Calculated properties

We ran r²SCAN on In2Si2O7 (space group C2/m) and found that its magnetic moment is 0.00 μB/atom.